When LiYbAg2Sb2 in P-3m1 (-3% biaxial strain in the (0001) plane) is calculated with r2SCAN (remark: doubtful), the E_strain is 14.90 meV per atom. When SrCd2As2 in P-3m1 (+1.6% uniaxial strain along [0001], other dimensions held) is calculated with LDA, the E_strain is 1.841 meV per atom and the uniaxial normal stress (compression negative) is 1.494 GPa. We ran PET-MAD-S 1.6 (machine-learned potential) on InGa6As5Bi2 in Imm2 (+1.5% biaxial strain in the (001) plane) and found that its E_strain is 3.088 meV per atom and its average in-plane normal stress (+ tensile, − compressive) is 1.258 GPa. When 1T-PdSe2 in P-3m1 (+1.2% shear strain between [0001] and [1-100]) is calculated with PET-OMAD-S (machine-learned potential) (remark: doubtful: it relaxed to a cell whose proportions differ from the given one's by over 8%), the E_strain is 0.127 meV per atom and the shearing stress (τ) is 0.195 GPa. When CdZn5Se4Te2 in P31m (+1.6% biaxial strain in the (0001) plane, other dimensions held) is calculated with Stillinger-Weber (force field), the E_strain is 6.609 meV per atom and the average in-plane normal stress (+ tensile, − compressive) is 2.505 GPa. When L12 Fe3Ga in Pm-3m (-1.5% uniaxial strain along [111]) is calculated with PET-OMat-S (machine-learned potential), the E_strain is 2.286 meV per atom and the uniaxial normal stress (compression negative) is -4.102 GPa. We ran PET-OMAD-S+D3(BJ) (machine-learned potential) on Al6Te2Se3S in P3m1 (+2% biaxial strain in the (0001) plane, other dimensions held) and found that its E_strain is 6.606 meV per atom and its average in-plane normal stress (+ tensile, − compressive) is 2.034 GPa. We ran LDA on PbSnSe2 in Amm2 (-1% uniaxial strain along [010]) and found that its E_strain is 0.501 meV per atom and its uniaxial normal stress (compression negative) is -0.609 GPa. When Sc6WO12 in R-3 (+1% uniaxial strain along [1-100]) is calculated with MACE-MPA-0 (machine-learned potential), the E_strain is 0.644 meV per atom and the uniaxial normal stress (compression negative) is 1.764 GPa. We ran r2SCAN on HfTiCu in P4/nmm (+1.5% biaxial strain in the (110) plane, other dimensions held) (remark: doubtful) and found that its E_strain is 6.180 meV per atom. When Ti2SiGe in Pmmm (+4.5% shear strain between [001] and [100]) is calculated with PET-OMat-S (machine-learned potential), the E_strain is 4.657 meV per atom and the shearing stress (τ) is 2.262 GPa. We ran PBEsol on La4AgS7 in C2/m (+2.4% biaxial strain in the (010) plane, other dimensions held) and found that its E_strain is 11.69 meV per atom and its average in-plane normal stress (+ tensile, − compressive) is 3.146 GPa.